Simulation summary

Calculations on Sc2SeO (R-3m) with HSE06 yield a bulk modulus of 123 GPa.
Calculations on SrPtAs2 (P2/m) with PET-OMAD-S (machine-learned potential) yield a bulk modulus of 62 GPa.
Calculations on ordered In0.5Ga0.5Sb0.75As0.25 (C2) with PBEsol yield a bulk modulus of 50 GPa.
With LDA, we obtain for Ca3AlO (Pm-3m) a bulk modulus of 57 GPa.
With SevenNet-0 (machine-learned potential), we obtain for IrPd3 (Pm-3m) a bulk modulus of 192 GPa.
With PBEsol, we obtain for CrFe4Co (F-43m) (remark: doubtful) a bulk modulus of 194 GPa.
Calculations on Ti2W2Ru (I4/mmm) with PBEsol yield a bulk modulus of 234 GPa.
Calculations on VMoC2 (R3m) with SevenNet-0 (machine-learned potential) yield a bulk modulus of 307 GPa.
With PBEsol, we obtain for Sr2PdPtO6 (P312) a bulk modulus of 98 GPa.
With PBEsol, we obtain for NiFe5 (P2/m) (remark: doubtful) a bulk modulus of 215 GPa.
Calculations on ordered Na0.25Li0.75H (Pm-3m) with PBEsol yield a bulk modulus of 33 GPa.
With PBEsol, we obtain for AuCuIn2Se4 (I-4) a bulk modulus of 62 GPa.
Calculations on Mg2CdZnTe4 (Amm2) with PET-OMAD-S (machine-learned potential) yield a bulk modulus of 39 GPa.
With PBEsol, we obtain for Ta6PtSn (Pm-3) a bulk modulus of 216 GPa.
Calculations on Cs2AlCl5 (I4mm) with PBEsol yield a bulk modulus of 11 GPa.
With PET-OMat-S (machine-learned potential), we obtain for Mg3ZrCu4 (Im-3m) a bulk modulus of 77 GPa.
Calculations on Ga4Al2As3P3 (P3m1) with PET-OMAD-S (machine-learned potential) yield a bulk modulus of 71 GPa.
Calculations on SrCa2MgO4 (Cmmm) with MACE-MPA-0 (machine-learned potential) yield a bulk modulus of 101 GPa.
With PET-OMAD-S (machine-learned potential), we obtain for Ta2Hf3VC3 (P3m1) a bulk modulus of 172 GPa.
Calculations on ordered Al0.5In0.25Ga0.25As0.25Sb0.75 (Amm2) with PBEsol yield a bulk modulus of 52 GPa.
With MACE-MPA-0 (machine-learned potential), we obtain for HfTi2MoN4 (P3m1) a bulk modulus of 270 GPa.
With HSE06, we obtain for WRhCu2 (P4/mmm) a bulk modulus of 211 GPa.
Calculations on AgAuHgSiSeTe3 (P1) with PBEsol yield a bulk modulus of 36 GPa.
With MACE-MPA-0 (machine-learned potential), we obtain for La2Co4ZnGe3 (P-4m2) a bulk modulus of 104 GPa.